Calculated properties

Formula & Space group & System & Theory & Remark & Result \\
\hline
MgCd4SeTe4 & Cm & neutral H interstitial, 30-atom cell & WC & doubtful: the moment doesn't fit the electron count, so bands are partly filled on this k-mesh & total spin moment per cell 0.889 μ_B; largest local magnetic moment (spin contribution) 0.121 μ_B \\
Cr-Mo-Pt-Pd compound CrMoPt$_2$Pd$_2$ & #25 & - & MACE-MPA-0 (machine-learned potential) & - & heat of formation -0.18 eV per atom \\
HfZrGe$_2$As$_2$ & #99 & - & DFT-r2SCAN & - & a-axis length 3.672 Å; c 8.319 Å \\
Hf-Fe-Cu compound Hf$_5$Fe$_4$Cu & #123 & (101) slab, t$_{film}$ = 9.1 Å & DFT-r2SCAN & - & work function φ 3.90 eV \\
MgZr$_3$Ir$_2$NiAlGa & #6 & - & SevenNet-0 (machine-learned potential) & - & arithmetic mean of the Voigt and Reuss shear moduli 19.49 GPa; VRH-averaged elastic modulus E 55.45 GPa; maximum phonon frequency at Γ (simulation cell) 280.5 cm⁻¹; excess enthalpy over a mechanical mixture of Amm2 MgZr$_3$Ir$_2$NiAl$_2$ and Amm2 MgZr$_3$Ir$_2$NiGa$_2$ -0.373 meV atom⁻¹; Poisson's ratio (Voigt–Reuss–Hill average) 0.423; polycrystalline longitudinal elastic wave velocity v$_l$ 4.064 km/s \\
molybdenum carbide (Mo$_4$C$_3$) & #160 & - & SevenNet-0 (machine-learned potential) & - & arithmetic mean of the Voigt and Reuss shear moduli 56.34 GPa; VRH-averaged elastic modulus E 156.6 GPa; C$_{11}$ 284.4 GPa; C$_{12}$ 180.8 GPa; C$_{13}$ 224.6 GPa; C$_{33}$ 330.3 GPa \\
hafnium iron nickel silicide (HfFeNiSi$_2$) & #119 & (100) slab, t$_{film}$ = 7.4 Å & BEEF-vdW & - & mean density of states in a window of roughly ±0.2 eV centred on E$_F$ 0.822 states/eV per atom; spin polarization near the Fermi level 11.30 %; largest local magnetic moment (spin contribution) 1.154 μ_B \\
Sc$_4$SbBi$_3$ & #13 & - & DFT-PBEsol & - & heat of formation -0.80 eV per atom \\